Simulation summary

Calculations on Ge4Rh6Zr (space group #187) with DFT-r2SCAN yield an unscreened Drude ħω_p of 3.11 eV, a minimum Drude plasma frequency over polarization directions of 2.78 eV, a lowest plasmon energy of 19.97 eV, a percentage of solar radiation absorbed by an opaque slab of 45 %, a fraction of daylight transmitted by a 10-nm-thick film of 21 % and a width of the photon-energy range with hyperbolic dispersion of 0.00 eV.
Calculations on Gd6UO12 (space group R-3) with DFT-r2SCAN yield a Vzz(Gd) of -20.8 ×10²¹ V/m², a quadrupole asymmetry parameter for gadolinium of 0.36, a Gd quadrupolar coupling magnitude of 639 MHz and a highest nuclear quadrupole resonance frequency of gadolinium of 326 MHz.
With DFT-r2SCAN, we obtain for NaBa3Ru2O9 (space group P63/mmc) a mean net atomic charge of Na from Bader analysis of 0.87 e, a mean net atomic charge of Ba from Bader analysis of 1.63 e, a mean net atomic charge of Ru from Bader analysis of 2.10 e and a mean net atomic charge of O from Bader analysis of -1.11 e.
With DFT-r2SCAN, we obtain for Zr4Ir7Si6 (space group Im-3m) a Fermi-level density of states of 0.21 per eV per atom.
Calculations on SrGeMoO5 (space group C2/c) with r2SCAN+U (remark: elastically unstable) yield a volumetric mass density of 5.19 g/cm³.
Calculations on EuMg2Cu9 (space group P63/mmc) with DFT-r2SCAN yield a largest magnetic moment from the spin density integrated over an atomic sphere of 6.69 Bohr magnetons.
Calculations on Hf3Si4Y2 (space group #14) with DFT-r2SCAN yield an average atomic basin volume of yttrium from Bader analysis of 15.7 Å3, an average atomic basin volume of hafnium from Bader analysis of 15.9 Å3 and an average atomic basin volume of silicon from Bader analysis of 24.3 Å3.
With r2SCAN+U, we obtain for BaHo2NiO5 (space group #71) a Ni quadrupolar coupling magnitude of 52.7 MHz and a highest nuclear quadrupole resonance frequency of nickel of 26.3 MHz.
Calculations on MgMn2O4 (space group Cm) with r2SCAN+U yield a number of 3d electrons per manganese atom in filled states of 4.9, a centre of gravity of the occupied Mn 3d states with respect to the top of the valence band of -4.04 eV, a number of 2p electrons per oxygen atom in filled states of 5.2 and a centre of gravity of the occupied O 2p states with respect to the top of the valence band of -4.08 eV.
With r2SCAN+rVV10, we obtain for Cs2SnTe6U2 (space group #12) a mean net atomic charge of Cs from Bader analysis of 0.78 e, a mean net atomic charge of U from Bader analysis of 1.76 e, a mean net atomic charge of Sn from Bader analysis of 0.76 e and a mean net atomic charge of Te from Bader analysis of -0.97 e.
With DFT-r2SCAN, we obtain for In3LaNi3Y2 (space group #38) an ε2 at 0.5 eV excluding the intraband (Drude) term of 62, an ε2 at 0.75 eV excluding the intraband (Drude) term of 32, an ε2 at 1 eV excluding the intraband (Drude) term of 30, an ε2 at 1.25 eV excluding the intraband (Drude) term of 22, an ε2 at 1.5 eV excluding the intraband (Drude) term of 23 and an ε2 at 2 eV excluding the intraband (Drude) term of 22.
With DFT-r2SCAN, we obtain for GaGePt6Sr2 (space group #12) an ε2 at 0.5 eV excluding the intraband (Drude) term of 58, an ε2 at 0.75 eV excluding the intraband (Drude) term of 34, an ε2 at 1 eV excluding the intraband (Drude) term of 27, an ε2 at 1.25 eV excluding the intraband (Drude) term of 20, an ε2 at 1.5 eV excluding the intraband (Drude) term of 20 and an ε2 at 2 eV excluding the intraband (Drude) term of 18.
Calculations on BeLa2O5Sr (space group #33) with DFT-r2SCAN yield a mean net atomic charge of Sr from Bader analysis of 1.56 e, a mean net atomic charge of La from Bader analysis of 2.10 e, a mean net atomic charge of Be from Bader analysis of 1.74 e and a mean net atomic charge of O from Bader analysis of -1.50 e.
Calculations on Mg5Sb4 (space group #64) with DFT-r2SCAN yield a ρλ along the worst axis of 120 ×10⁻¹⁶ Ω m².
With DFT-r2SCAN, we obtain for HgPr (space group #221) a total magnetic moment without the 4f contribution of 0.48 μB per formula unit, a magnetization μ₀M without 4f moments of 0.099 T and a spin polarization P at EF (%, excl. 4f moments) of 44.
Calculations on As2OS2 (space group #1) with r2SCAN+rVV10 yield an atomic volume of 20.6 Å^3/atom.